Relaxed structures from a DFT study of a neutral O atom on As's site in clean GaAs(001)-β2(2×4)

They can include metastable forms and reference structures, such as a clean host or a free molecule. Learned potentials proposed many of the starting structures, and made any amorphous part.

A slab (As87Ga76H24O, net moment 1 μB), relaxed in r2SCAN+rVV10 with the first 56 atoms held:
188
Lattice="15.9741 0 0 0 15.9741 0 0 0 27.5" pbc="T T F"
H 0.833 0 6
H 3.16 0 6
H 7.154 0 6
H 8.82 0 6
H 11.147 0 6
H 15.141 0 6
H 3.16 3.994 6
H 4.827 3.994 6
H 7.154 3.994 6
H 11.147 3.994 6
H 12.814 3.994 6
H 15.141 3.994 6
H 0.833 7.987 6
H 3.16 7.987 6
H 7.154 7.987 6
H 8.82 7.987 6
H 11.147 7.987 6
H 15.141 7.987 6
H 3.16 11.981 6
H 4.827 11.981 6
H 7.154 11.981 6
H 11.147 11.981 6
H 12.814 11.981 6
H 15.141 11.981 6
As 1.997 0 6.994
As 5.99 0 6.994
As 9.984 0 6.994
As 13.977 0 6.994
As 1.997 3.994 6.994
As 5.99 3.994 6.994
As 9.984 3.994 6.994
As 13.977 3.994 6.994
As 1.997 7.987 6.994
As 5.99 7.987 6.994
As 9.984 7.987 6.994
As 13.977 7.987 6.994
As 1.997 11.981 6.994
As 5.99 11.981 6.994
As 9.984 11.981 6.994
As 13.977 11.981 6.994
Ga 1.997 1.997 8.406
Ga 5.99 1.997 8.406
Ga 9.984 1.997 8.406
Ga 13.977 1.997 8.406
Ga 1.997 5.99 8.406
Ga 5.99 5.99 8.406
Ga 9.984 5.99 8.406
Ga 13.977 5.99 8.406
Ga 1.997 9.984 8.406
Ga 5.99 9.984 8.406
Ga 9.984 9.984 8.406
Ga 13.977 9.984 8.406
Ga 1.997 13.977 8.406
Ga 5.99 13.977 8.406
Ga 9.984 13.977 8.406
Ga 13.977 13.977 8.406
As 0.019 2.022 9.825
As 4.006 1.957 9.827
As 8.014 2.025 9.828
As 12.002 1.954 9.825
As 0.019 5.963 9.814
As 4.014 6.032 9.806
As 8.005 5.959 9.807
As 12 6.035 9.814
As 4.005 9.949 9.825
As 12.002 9.94 9.827
As 0.019 10.007 9.827
As 8.016 10.016 9.826
As 8.007 13.941 9.805
As 0.019 13.951 9.816
As 4.012 14.014 9.804
As 12.001 14.023 9.816
Ga 0.101 3.999 11.247
Ga 4.041 4.008 11.185
Ga 12.038 4.001 11.18
Ga 0.048 7.977 11.227
Ga 8.056 7.976 11.202
Ga 0.1 11.985 11.249
Ga 4.035 11.996 11.188
Ga 12.039 11.988 11.181
Ga 0.047 15.968 11.226
Ga 8.057 15.953 11.202
Ga 8.099 4.007 11.252
Ga 4.084 7.978 11.268
Ga 12.091 7.979 11.291
Ga 8.104 11.994 11.256
Ga 4.083 15.955 11.268
Ga 12.092 15.971 11.29
As 2.079 4.027 12.646
As 6.053 3.993 12.587
As 10.091 4.026 12.645
As 14.04 4.013 12.599
As 6.084 8.003 12.645
As 6.054 11.979 12.59
As 14.04 11.999 12.602
As 6.084 15.948 12.643
As 2.06 7.952 12.655
As 10.048 7.951 12.654
As 14.071 7.959 12.712
As 2.077 12.013 12.653
As 10.093 12.013 12.653
As 2.058 15.944 12.654
As 10.05 15.943 12.654
As 14.071 15.964 12.712
Ga 2.107 2.013 13.998
Ga 6.065 1.991 14
Ga 10.023 2.013 13.998
Ga 14.051 2.053 14.044
Ga 6.066 5.988 14.002
Ga 2.101 9.993 13.999
Ga 6.065 10.013 14.035
Ga 10.031 9.993 13.998
Ga 14.052 10.023 14.031
Ga 6.066 13.942 14.034
Ga 14.053 5.93 14.12
Ga 2.018 5.971 14.138
Ga 10.114 5.97 14.137
Ga 14.053 13.935 14.105
Ga 2.007 13.966 14.137
Ga 10.125 13.966 14.137
As 4.092 2.033 15.415
As 8.039 2.044 15.415
As 11.999 2.037 15.385
As 0.132 2.052 15.384
As 4.091 5.948 15.435
As 8.041 5.938 15.434
As 0.122 10.025 15.378
As 4.075 10.022 15.444
As 8.057 10.033 15.442
As 12.009 10.01 15.379
As 4.072 13.931 15.458
As 8.06 13.923 15.458
As 0.023 5.954 15.62
As 12.109 5.959 15.621
As 0.009 13.951 15.616
As 12.124 13.957 15.616
Ga 8.078 0.012 16.741
Ga 8.075 7.979 16.745
Ga 4.055 0.012 16.752
Ga 15.816 0.132 16.842
Ga 4.06 7.977 16.758
Ga 15.819 8.105 16.842
Ga 12.292 0.128 16.852
Ga 4.414 3.985 16.897
Ga 7.718 3.986 16.906
Ga 12.289 8.101 16.853
Ga 4.118 11.973 16.945
Ga 12.155 3.872 16.998
Ga 15.953 3.876 17.006
Ga 12.221 11.856 16.967
Ga 15.888 11.859 16.976
Ga 8.018 11.974 16.953
O 6.064 3.97 17.715
As 1.981 0.029 18.12
As 6.069 0.007 18.098
As 10.147 0.029 18.118
As 1.983 7.981 18.122
As 6.071 7.979 18.107
As 10.146 7.982 18.119
As 14.057 0.726 18.45
As 2.31 3.976 18.356
As 9.824 3.978 18.359
As 14.058 8.697 18.447
As 2.074 11.963 18.374
As 10.065 11.965 18.375
As 14.051 3.251 18.506
As 14.052 11.224 18.495
As 6.066 11.967 18.492
Ga 2.65 14.096 19.434
Ga 9.484 14.097 19.435
Ga 2.764 1.852 19.496
Ga 9.371 1.853 19.497
Ga 2.747 6.124 19.47
Ga 9.388 6.126 19.474
Ga 2.672 9.855 19.469
Ga 9.466 9.857 19.468
Ga 6.068 14.159 19.729
Ga 6.071 9.782 19.755
Ga 6.074 6.36 19.934
Ga 6.068 1.564 19.97
As 4.071 6.811 21.347
As 4.11 9.319 21.284
As 8.031 9.326 21.287
As 4.099 14.606 21.255
As 8.036 14.606 21.257
As 4.065 1.136 21.376
As 8.07 1.137 21.378
As 8.071 6.819 21.354

A slab (As87Ga76H24O, net moment 1 μB), relaxed in r2SCAN+rVV10 with the first 56 atoms held:
188
Lattice="15.9741 0 0 0 15.9741 0 0 0 27.5" pbc="T T F"
H 0.833 0 6
H 3.16 0 6
H 7.154 0 6
H 8.82 0 6
H 11.147 0 6
H 15.141 0 6
H 3.16 3.994 6
H 4.827 3.994 6
H 7.154 3.994 6
H 11.147 3.994 6
H 12.814 3.994 6
H 15.141 3.994 6
H 0.833 7.987 6
H 3.16 7.987 6
H 7.154 7.987 6
H 8.82 7.987 6
H 11.147 7.987 6
H 15.141 7.987 6
H 3.16 11.981 6
H 4.827 11.981 6
H 7.154 11.981 6
H 11.147 11.981 6
H 12.814 11.981 6
H 15.141 11.981 6
As 1.997 0 6.994
As 5.99 0 6.994
As 9.984 0 6.994
As 13.977 0 6.994
As 1.997 3.994 6.994
As 5.99 3.994 6.994
As 9.984 3.994 6.994
As 13.977 3.994 6.994
As 1.997 7.987 6.994
As 5.99 7.987 6.994
As 9.984 7.987 6.994
As 13.977 7.987 6.994
As 1.997 11.981 6.994
As 5.99 11.981 6.994
As 9.984 11.981 6.994
As 13.977 11.981 6.994
Ga 1.997 1.997 8.406
Ga 5.99 1.997 8.406
Ga 9.984 1.997 8.406
Ga 13.977 1.997 8.406
Ga 1.997 5.99 8.406
Ga 5.99 5.99 8.406
Ga 9.984 5.99 8.406
Ga 13.977 5.99 8.406
Ga 1.997 9.984 8.406
Ga 5.99 9.984 8.406
Ga 9.984 9.984 8.406
Ga 13.977 9.984 8.406
Ga 1.997 13.977 8.406
Ga 5.99 13.977 8.406
Ga 9.984 13.977 8.406
Ga 13.977 13.977 8.406
As 0.02 2.03 9.825
As 4.006 1.959 9.826
As 8.014 2.026 9.827
As 12.001 1.962 9.825
As 0.021 5.971 9.814
As 4.014 6.036 9.807
As 8.005 5.963 9.807
As 11.999 6.043 9.814
As 4.005 9.939 9.826
As 11.999 9.93 9.827
As 0.022 9.997 9.827
As 8.015 10.007 9.827
As 8.006 13.939 9.805
As 0.019 13.95 9.814
As 4.013 14.012 9.804
As 12 14.023 9.814
Ga 0.046 -0.001 11.219
Ga 0.102 4.011 11.246
Ga 4.04 4.013 11.181
Ga 8.099 4.011 11.249
Ga 12.037 4.014 11.179
Ga 0.06 7.974 11.246
Ga 8.052 7.972 11.218
Ga 0.096 11.977 11.238
Ga 4.034 11.988 11.182
Ga 8.105 11.986 11.25
Ga 12.042 11.979 11.17
Ga 8.057 15.954 11.199
Ga 12.093 0.001 11.283
Ga 4.088 7.974 11.283
Ga 12.079 7.976 11.308
Ga 4.083 15.956 11.265
As 2.083 4.041 12.646
As 6.053 4.001 12.581
As 10.087 4.04 12.647
As 14.04 4.036 12.592
As 2.071 11.994 12.637
As 6.053 11.965 12.578
As 10.099 11.994 12.637
As 14.04 12.002 12.591
As 2.056 15.943 12.646
As 6.084 15.949 12.642
As 10.052 15.943 12.646
As 14.071 0.001 12.704
As 2.078 7.936 12.689
As 10.032 7.935 12.688
As 6.084 7.994 12.672
As 14.071 7.983 12.713
Ga 2.09 2.022 13.979
Ga 6.065 2.003 13.985
Ga 10.041 2.021 13.979
Ga 14.051 2.072 14.025
Ga 6.066 5.973 14.028
Ga 2.107 9.992 14.014
Ga 10.025 9.991 14.013
Ga 14.051 10.044 14.044
Ga 6.065 13.928 14.015
Ga 14.053 5.959 14.109
Ga 6.065 10.016 14.051
Ga 1.988 13.948 14.105
Ga 10.145 13.948 14.105
Ga 14.053 13.938 14.086
Ga 2.051 5.95 14.191
Ga 10.082 5.95 14.19
As 4.083 2.023 15.389
As 8.048 2.035 15.388
As 0.123 2.077 15.369
As 12.007 2.062 15.371
As 12.005 10.035 15.391
As 0.126 10.05 15.389
As 4.051 13.886 15.406
As 8.082 13.878 15.404
As 4.142 5.899 15.526
As 7.991 5.891 15.523
As 4.078 10.015 15.463
As 8.054 10.026 15.461
As 0.017 5.986 15.617
As 12.116 5.992 15.618
As 0.002 13.96 15.596
As 12.13 13.966 15.596
Ga 8.104 15.946 16.649
Ga 4.028 15.945 16.662
Ga 12.303 0.141 16.82
Ga 15.805 0.145 16.809
Ga 4.09 7.98 16.802
Ga 8.044 7.982 16.789
Ga 12.283 8.129 16.868
Ga 15.826 8.134 16.857
Ga 4.38 3.876 16.987
Ga 7.754 3.879 16.995
Ga 12.176 3.908 16.973
Ga 15.933 3.911 16.981
Ga 12.214 11.887 16.98
Ga 15.895 11.89 16.989
Ga 4.12 11.982 16.959
Ga 8.016 11.983 16.967
O 6.065 3.459 17.918
As 6.069 15.906 17.927
As 10.159 0.06 18.049
As 1.969 0.058 18.052
As 1.99 8.033 18.134
As 10.138 8.033 18.131
As 6.071 8 18.183
As 2.25 4.064 18.349
As 14.058 0.738 18.427
As 9.886 4.066 18.352
As 2.083 12.032 18.399
As 10.056 12.034 18.4
As 14.052 3.263 18.49
As 14.058 8.722 18.456
As 14.052 11.249 18.501
As 6.066 12.022 18.507
Ga 6.067 1.927 19.276
Ga 2.675 1.924 19.396
Ga 9.459 1.926 19.397
Ga 2.681 14.193 19.431
Ga 9.454 14.195 19.431
Ga 2.76 6.198 19.51
Ga 9.374 6.2 19.514
Ga 2.677 9.914 19.482
Ga 9.461 9.916 19.481
Ga 6.068 14.251 19.692
Ga 6.071 9.839 19.79
Ga 6.076 6.293 19.962
As 4.255 1.429 21.061
As 7.88 1.429 21.062
As 4.157 14.89 21.179
As 7.979 14.89 21.181
As 4.101 9.391 21.309
As 8.04 9.399 21.311
As 4.085 6.889 21.38
As 8.058 6.898 21.388

A slab (As87Ga76H24O, net moment 1 μB), relaxed in r2SCAN+rVV10 with the first 56 atoms held:
188
Lattice="15.9741 0 0 0 15.9741 0 0 0 27.5" pbc="T T F"
H 0.833 0 6
H 3.16 0 6
H 7.154 0 6
H 8.82 0 6
H 11.147 0 6
H 15.141 0 6
H 3.16 3.994 6
H 4.827 3.994 6
H 7.154 3.994 6
H 11.147 3.994 6
H 12.814 3.994 6
H 15.141 3.994 6
H 0.833 7.987 6
H 3.16 7.987 6
H 7.154 7.987 6
H 8.82 7.987 6
H 11.147 7.987 6
H 15.141 7.987 6
H 3.16 11.981 6
H 4.827 11.981 6
H 7.154 11.981 6
H 11.147 11.981 6
H 12.814 11.981 6
H 15.141 11.981 6
As 1.997 0 6.994
As 5.99 0 6.994
As 9.984 0 6.994
As 13.977 0 6.994
As 1.997 3.994 6.994
As 5.99 3.994 6.994
As 9.984 3.994 6.994
As 13.977 3.994 6.994
As 1.997 7.987 6.994
As 5.99 7.987 6.994
As 9.984 7.987 6.994
As 13.977 7.987 6.994
As 1.997 11.981 6.994
As 5.99 11.981 6.994
As 9.984 11.981 6.994
As 13.977 11.981 6.994
Ga 1.997 1.997 8.406
Ga 5.99 1.997 8.406
Ga 9.984 1.997 8.406
Ga 13.977 1.997 8.406
Ga 1.997 5.99 8.406
Ga 5.99 5.99 8.406
Ga 9.984 5.99 8.406
Ga 13.977 5.99 8.406
Ga 1.997 9.984 8.406
Ga 5.99 9.984 8.406
Ga 9.984 9.984 8.406
Ga 13.977 9.984 8.406
Ga 1.997 13.977 8.406
Ga 5.99 13.977 8.406
Ga 9.984 13.977 8.406
Ga 13.977 13.977 8.406
As 0.02 2.019 9.819
As 4.009 1.958 9.83
As 8.012 2.022 9.829
As 12 1.952 9.822
As 0.02 5.971 9.808
As 4.017 6.036 9.81
As 8.003 5.965 9.808
As 11.999 6.041 9.811
As 4.011 9.938 9.833
As 11.999 9.94 9.824
As 0.019 10.013 9.82
As 8.014 10.008 9.833
As 0.02 13.943 9.807
As 8.004 13.943 9.809
As 4.017 14.017 9.81
As 11.998 14.021 9.813
Ga 0.108 4.002 11.228
Ga 4.04 4.012 11.185
Ga 8.092 4.009 11.245
Ga 12.039 4.003 11.165
Ga 0.055 7.989 11.217
Ga 8.048 7.971 11.226
Ga 0.095 11.985 11.248
Ga 4.041 11.991 11.188
Ga 12.031 11.986 11.179
Ga 0.058 15.958 11.208
Ga 8.042 15.956 11.214
Ga 4.107 7.969 11.294
Ga 12.081 7.982 11.293
Ga 8.1 11.991 11.257
Ga 4.098 15.96 11.281
Ga 12.082 15.968 11.287
As 2.075 4.031 12.637
As 6.054 3.998 12.593
As 10.088 4.034 12.628
As 14.047 4.02 12.57
As 2.061 7.965 12.65
As 2.074 12.012 12.641
As 6.055 11.969 12.595
As 14.031 11.997 12.594
As 2.058 15.936 12.646
As 6.098 7.968 12.709
As 10.045 7.953 12.672
As 14.073 7.989 12.692
As 10.09 12.009 12.652
As 10.041 15.939 12.657
As 14.079 15.934 12.682
As 6.086 15.972 12.689
Ga 2.099 2.01 13.974
Ga 6.064 2.04 14.047
Ga 9.997 2.026 13.97
Ga 14.086 2.031 13.968
Ga 2.1 10.005 14.002
Ga 10.026 10 14.019
Ga 14.04 10.038 14.044
Ga 6.063 13.932 14.042
Ga 6.092 5.931 14.082
Ga 2.009 5.983 14.118
Ga 10.106 5.957 14.137
Ga 14.073 5.958 14.064
Ga 6.079 10.011 14.064
Ga 14.042 13.921 14.105
Ga 2.003 13.956 14.13
Ga 10.116 13.957 14.141
As 12.02 1.993 15.293
As 0.124 2.046 15.36
As 4.053 2.045 15.428
As 4.057 5.944 15.449
As 0.116 10.04 15.374
As 4.071 10.037 15.446
As 12.003 10.023 15.398
As 8.059 2.076 15.46
As 8.092 5.892 15.53
As 8.069 10.023 15.475
As 4.061 13.916 15.452
As 8.058 13.895 15.462
As 0.009 5.972 15.596
As 12.135 6.016 15.578
As 0.001 13.938 15.603
As 12.113 13.947 15.619
Ga 12.568 3.878 16.667
Ga 4.04 15.972 16.734
Ga 8.054 15.971 16.711
Ga 12.284 0.128 16.823
Ga 15.81 0.119 16.809
Ga 4.056 7.992 16.753
Ga 8.115 7.971 16.799
Ga 15.794 8.123 16.833
Ga 4.056 3.991 16.936
Ga 12.235 8.138 16.913
Ga 15.934 3.886 16.964
Ga 12.184 11.862 17.013
Ga 15.889 11.861 16.993
Ga 4.134 11.977 16.975
Ga 8.028 11.966 16.999
Ga 7.951 3.957 17.078
As 1.955 0.005 18.088
As 6.046 0.017 18.067
As 10.136 0.148 18.051
As 1.959 8.009 18.087
As 6.061 7.985 18.084
As 10.156 7.814 18.171
As 14.05 0.711 18.414
As 2.051 3.99 18.417
As 2.08 11.965 18.395
As 14.036 3.231 18.457
O 9.274 3.804 18.474
As 5.946 3.998 18.505
As 14.056 8.707 18.458
As 14.05 11.233 18.508
As 6.076 11.974 18.534
As 10.049 11.977 18.452
Ga 9.246 2.088 19.256
Ga 2.658 14.108 19.439
Ga 9.496 14.22 19.424
Ga 2.645 1.846 19.471
Ga 9.627 5.657 19.529
Ga 2.63 6.151 19.463
Ga 9.459 9.735 19.467
Ga 2.673 9.842 19.477
Ga 5.986 1.804 19.725
Ga 6.04 6.197 19.738
Ga 6.08 14.214 19.73
Ga 6.072 9.745 19.768
As 7.981 1.4 21.174
As 7.984 6.608 21.205
As 4.113 14.704 21.232
As 8.034 14.855 21.209
As 4.085 1.234 21.266
As 4.087 6.727 21.253
As 7.998 9.119 21.258
As 4.107 9.232 21.271

A slab (As87Ga76H24O, net moment 1 μB), relaxed in r2SCAN+rVV10 with the first 56 atoms held:
188
Lattice="15.9741 0 0 0 15.9741 0 0 0 27.5" pbc="T T F"
H 0.833 0 6
H 3.16 0 6
H 7.154 0 6
H 8.82 0 6
H 11.147 0 6
H 15.141 0 6
H 3.16 3.994 6
H 4.827 3.994 6
H 7.154 3.994 6
H 11.147 3.994 6
H 12.814 3.994 6
H 15.141 3.994 6
H 0.833 7.987 6
H 3.16 7.987 6
H 7.154 7.987 6
H 8.82 7.987 6
H 11.147 7.987 6
H 15.141 7.987 6
H 3.16 11.981 6
H 4.827 11.981 6
H 7.154 11.981 6
H 11.147 11.981 6
H 12.814 11.981 6
H 15.141 11.981 6
As 1.997 0 6.994
As 5.99 0 6.994
As 9.984 0 6.994
As 13.977 0 6.994
As 1.997 3.994 6.994
As 5.99 3.994 6.994
As 9.984 3.994 6.994
As 13.977 3.994 6.994
As 1.997 7.987 6.994
As 5.99 7.987 6.994
As 9.984 7.987 6.994
As 13.977 7.987 6.994
As 1.997 11.981 6.994
As 5.99 11.981 6.994
As 9.984 11.981 6.994
As 13.977 11.981 6.994
Ga 1.997 1.997 8.406
Ga 5.99 1.997 8.406
Ga 9.984 1.997 8.406
Ga 13.977 1.997 8.406
Ga 1.997 5.99 8.406
Ga 5.99 5.99 8.406
Ga 9.984 5.99 8.406
Ga 13.977 5.99 8.406
Ga 1.997 9.984 8.406
Ga 5.99 9.984 8.406
Ga 9.984 9.984 8.406
Ga 13.977 9.984 8.406
Ga 1.997 13.977 8.406
Ga 5.99 13.977 8.406
Ga 9.984 13.977 8.406
Ga 13.977 13.977 8.406
As 4.007 1.95 9.832
As 12.002 1.95 9.821
As 0.02 2.015 9.825
As 8.012 2.019 9.827
As 0.02 5.957 9.814
As 4.015 6.023 9.811
As 8.002 5.955 9.805
As 12.001 6.035 9.809
As 4.007 9.944 9.831
As 12.004 9.947 9.819
As 0.021 10.01 9.825
As 8.011 10.016 9.824
As 8.001 13.946 9.804
As 0.02 13.965 9.816
As 4.015 14.029 9.815
As 12.003 14.027 9.808
Ga 0.038 0.001 11.248
Ga 0.099 3.988 11.245
Ga 4.036 3.995 11.192
Ga 8.1 4 11.247
Ga 12.035 3.997 11.168
Ga 0.056 7.975 11.219
Ga 8.041 7.973 11.198
Ga 0.11 11.997 11.235
Ga 4.034 12.002 11.185
Ga 8.099 11.997 11.249
Ga 12.045 11.995 11.171
Ga 8.041 15.953 11.214
Ga 4.091 7.967 11.277
Ga 12.101 7.986 11.273
Ga 4.093 15.967 11.305
Ga 12.095 15.968 11.288
As 6.057 3.972 12.592
As 10.09 4.015 12.631
As 14.035 4.002 12.589
As 10.05 7.97 12.615
As 6.05 11.983 12.583
As 10.096 12.024 12.63
As 14.053 12.028 12.578
As 10.048 15.922 12.638
As 6.096 -0.001 12.707
As 14.053 0.006 12.739
As 2.073 4.013 12.652
As 2.063 7.94 12.657
As 6.085 7.97 12.671
As 14.078 7.974 12.694
As 2.076 12.016 12.65
As 2.052 15.941 12.679
Ga 2.08 2.011 14.024
Ga 10.029 1.985 13.966
Ga 6.059 5.933 14.031
Ga 2.106 9.99 13.987
Ga 6.062 10.01 14.017
Ga 10.046 10.005 13.964
Ga 14.085 10.055 13.992
Ga 6.09 2.034 14.085
Ga 14.004 2.074 14.083
Ga 14.065 5.933 14.078
Ga 2.012 5.954 14.142
Ga 10.12 5.994 14.075
Ga 6.068 13.929 14.055
Ga 14.045 13.938 14.118
Ga 10.126 13.956 14.138
Ga 1.998 13.955 14.157
As 12.044 10.076 15.313
As 0.088 2.072 15.409
As 11.93 2.076 15.426
As 8.079 5.905 15.409
As 0.135 10.041 15.369
As 4.076 9.999 15.428
As 8.067 10.047 15.393
As 4.07 2.007 15.451
As 8.121 2.029 15.481
As 4.077 5.892 15.463
As 12.109 6.001 15.539
As 4.067 13.889 15.473
As 8.073 13.897 15.466
As 0.005 5.967 15.607
As 12.113 13.971 15.629
As 15.968 13.96 15.637
Ga 4.072 7.955 16.74
Ga 8.094 7.983 16.651
Ga 12.363 8.152 16.722
Ga 15.836 8.12 16.828
Ga 4.046 15.939 16.77
Ga 8.089 15.938 16.784
Ga 12.227 0.142 16.881
Ga 15.76 0.152 16.864
Ga 4.188 3.932 16.971
Ga 15.799 3.909 17.007
Ga 8.257 3.993 16.968
Ga 11.915 3.994 16.998
Ga 4.132 11.921 16.964
Ga 8.028 11.94 16.962
Ga 12.221 11.862 16.975
Ga 15.905 11.858 16.991
O 9.979 4.431 17.832
As 10.234 8.019 17.912
As 6.111 7.907 18.029
As 1.995 7.969 18.113
As 6.064 15.896 18.102
As 1.94 15.969 18.106
As 10.123 15.941 18.189
As 2.093 3.953 18.393
As 14.056 8.693 18.408
As 2.097 11.925 18.409
As 10.066 11.883 18.398
As 13.984 0.79 18.463
As 13.862 3.322 18.494
As 6.214 3.866 18.484
As 14.058 11.215 18.491
As 6.087 11.871 18.504
Ga 9.6 5.94 18.92
Ga 2.726 6.084 19.436
Ga 9.53 9.723 19.437
Ga 2.647 14.087 19.44
Ga 2.673 1.83 19.483
Ga 2.75 9.802 19.478
Ga 9.444 14.012 19.465
Ga 6.143 6.077 19.645
Ga 9.359 1.756 19.692
Ga 6.174 9.635 19.729
Ga 6.041 14.073 19.727
Ga 6.1 1.665 19.795
As 8.257 6.387 20.907
As 4.237 6.652 21.197
As 8.149 8.897 21.18
As 4.233 9.159 21.242
As 4.098 14.663 21.235
As 4.114 1.198 21.269
As 7.955 14.468 21.279
As 7.895 0.97 21.444

A slab (As87Ga76H24O, net moment 1 μB), relaxed in r2SCAN+rVV10 with the first 56 atoms held:
188
Lattice="15.9741 0 0 0 15.9741 0 0 0 27.5" pbc="T T F"
H 0.833 0 6
H 3.16 0 6
H 7.154 0 6
H 8.82 0 6
H 11.147 0 6
H 15.141 0 6
H 3.16 3.994 6
H 4.827 3.994 6
H 7.154 3.994 6
H 11.147 3.994 6
H 12.814 3.994 6
H 15.141 3.994 6
H 0.833 7.987 6
H 3.16 7.987 6
H 7.154 7.987 6
H 8.82 7.987 6
H 11.147 7.987 6
H 15.141 7.987 6
H 3.16 11.981 6
H 4.827 11.981 6
H 7.154 11.981 6
H 11.147 11.981 6
H 12.814 11.981 6
H 15.141 11.981 6
As 1.997 0 6.994
As 5.99 0 6.994
As 9.984 0 6.994
As 13.977 0 6.994
As 1.997 3.994 6.994
As 5.99 3.994 6.994
As 9.984 3.994 6.994
As 13.977 3.994 6.994
As 1.997 7.987 6.994
As 5.99 7.987 6.994
As 9.984 7.987 6.994
As 13.977 7.987 6.994
As 1.997 11.981 6.994
As 5.99 11.981 6.994
As 9.984 11.981 6.994
As 13.977 11.981 6.994
Ga 1.997 1.997 8.406
Ga 5.99 1.997 8.406
Ga 9.984 1.997 8.406
Ga 13.977 1.997 8.406
Ga 1.997 5.99 8.406
Ga 5.99 5.99 8.406
Ga 9.984 5.99 8.406
Ga 13.977 5.99 8.406
Ga 1.997 9.984 8.406
Ga 5.99 9.984 8.406
Ga 9.984 9.984 8.406
Ga 13.977 9.984 8.406
Ga 1.997 13.977 8.406
Ga 5.99 13.977 8.406
Ga 9.984 13.977 8.406
Ga 13.977 13.977 8.406
As 11.998 1.95 9.813
As 0.021 2.019 9.813
As 4.013 1.959 9.822
As 8.007 2.028 9.821
As 0.02 5.972 9.814
As 4.013 6.042 9.815
As 8.006 5.971 9.816
As 11.999 6.043 9.814
As 4.008 9.942 9.83
As 12.001 9.938 9.823
As 0.019 10.007 9.823
As 8.013 10.011 9.831
As 0.021 13.947 9.811
As 8.006 13.934 9.816
As 4.015 14.006 9.816
As 11.998 14.019 9.811
Ga 0.108 3.996 11.225
Ga 4.048 4.01 11.178
Ga 8.091 4.009 11.246
Ga 12.031 3.998 11.156
Ga 0.044 7.986 11.234
Ga 8.059 7.985 11.233
Ga 0.103 11.982 11.243
Ga 4.032 11.979 11.204
Ga 12.036 11.983 11.175
Ga 0.053 15.968 11.21
Ga 8.038 15.961 11.199
Ga 4.081 7.985 11.298
Ga 12.096 7.986 11.298
Ga 8.108 11.978 11.271
Ga 4.102 15.962 11.265
Ga 12.086 15.969 11.276
As 2.086 4.016 12.622
As 6.053 4.003 12.599
As 10.085 4.016 12.622
As 14.04 3.992 12.552
As 6.054 11.97 12.606
As 14.04 12.001 12.585
As 2.071 15.954 12.627
As 10.037 15.953 12.627
As 2.044 7.976 12.682
As 6.084 7.986 12.688
As 10.066 7.976 12.682
As 14.071 7.98 12.724
As 2.063 11.991 12.666
As 10.107 11.991 12.666
As 6.085 15.971 12.675
As 14.071 15.963 12.68
Ga 2.104 2.011 13.984
Ga 6.065 2.03 14.039
Ga 10.027 2.011 13.983
Ga 14.051 2.043 14.01
Ga 14.052 10.059 14.049
Ga 6.066 13.942 14.042
Ga 14.052 5.903 14.057
Ga 2.019 5.956 14.102
Ga 6.066 5.964 14.061
Ga 10.114 5.956 14.102
Ga 2.034 10.002 14.077
Ga 6.066 10.005 14.065
Ga 10.098 10.001 14.077
Ga 14.052 13.941 14.072
Ga 2.027 13.978 14.093
Ga 10.104 13.978 14.092
As 0.121 2.04 15.354
As 4.068 2.045 15.436
As 12.009 2.026 15.355
As 8.064 2.055 15.435
As 4.065 13.926 15.45
As 8.067 13.917 15.449
As 0.02 5.884 15.542
As 4.053 5.938 15.463
As 8.08 5.929 15.462
As 12.112 5.891 15.543
As 4.052 10.03 15.461
As 8.08 10.039 15.46
As 12.088 10.041 15.5
As 0.043 10.051 15.5
As 0.036 13.988 15.539
As 12.096 13.995 15.539
Ga 4.053 0.001 16.748
Ga 8.08 0.001 16.736
Ga 12.297 0.12 16.814
Ga 15.812 0.123 16.803
Ga 3.994 7.985 16.771
Ga 8.14 7.984 16.761
Ga 12.45 7.981 16.774
Ga 15.661 7.983 16.765
Ga 12.217 3.847 16.963
Ga 15.892 3.85 16.972
Ga 4.114 3.984 16.96
Ga 8.021 3.984 16.968
Ga 4.118 11.982 16.963
Ga 8.017 11.981 16.971
Ga 12.22 12.003 17.002
Ga 15.888 12.005 17.01
O 14.058 8 17.603
As 1.962 0.011 18.092
As 6.069 0.003 18.076
As 10.167 0.011 18.09
As 1.833 7.986 18.12
As 6.069 7.983 18.061
As 10.298 7.986 18.117
As 14.058 0.685 18.416
As 2.072 3.974 18.393
As 10.066 3.974 18.396
As 2.08 11.982 18.399
As 10.057 11.983 18.402
As 14.052 3.215 18.484
As 6.066 3.983 18.5
As 6.066 11.978 18.506
As 14.051 12.093 18.584
Ga 2.63 6.13 19.439
Ga 9.505 6.13 19.44
Ga 2.678 1.852 19.467
Ga 9.456 1.852 19.467
Ga 2.638 9.831 19.451
Ga 9.498 9.831 19.452
Ga 2.663 14.123 19.451
Ga 9.471 14.124 19.452
Ga 6.068 1.78 19.739
Ga 6.068 6.198 19.714
Ga 6.068 9.76 19.722
Ga 6.068 14.19 19.729
As 4.114 6.721 21.211
As 8.022 6.721 21.213
As 4.117 9.226 21.221
As 8.02 9.227 21.222
As 4.123 14.715 21.24
As 8.013 14.715 21.243
As 4.129 1.248 21.256
As 8.008 1.248 21.258
